Computed values

glassy InGaZnO$_{4}$, O atom (bonded to 1 In, 2 Ga and 1 Zn; 3.80 Å from the defect) at an O vacancy holding one H (charge +1; as H on metal; the missing O was bonded to 1 In, 1 Ga and 1 Zn; nearest metals In at 1.9 Å, Ga at 2.3 Å, Zn at 2.4 Å, In at 2.8 Å and In at 3.4 Å)
functional: LAK on r²SCAN geometries
remark: such values missed their lab check; a learned potential made the glass
¹⁷O C_Q: -2.24 MHz